Computed values

Hf2CAs in R-3m by PBE => E_form -0.95 eV/atom
NiCu₂ in Fm-3m, #225 by PBEsol => E_form 0.50 eV/atom